{"compound": "CsLiI2", "space_group": "P4/nmm", "system": "(100) surface, 11.0 Å film", "method": "HSE06", "ionization energy [eV]": 6.46}
{"compound": "W2Mo3AlN6", "space_group": "P3m1, trigonal", "system": "neutral vacancy on the tungsten sublattice (V_W) (site 2 of 2), 48-atom cell, from the pure elements", "method": "HSE06", "remark": "doubtful: it includes the strain energy of another functional's geometry", "formation energy [eV]": 1.31}
{"compound": "Ca2Pt3CuGa4", "space_group": "P-4m2, tetragonal", "method": "GAM", "density of states within about 0.4 eV of the Fermi energy [states/eV per atom]": 0.475}
{"compound": "TiNi2", "space_group": "P63/mmc", "system": "(10-10) surface, 12.2 Å film", "method": "r2SCAN", "E_surf [J m⁻²]": 2.37}